DFT results

Ir3S8 (R-3) | r2SCAN meta-GGA | bulk modulus 124 GPa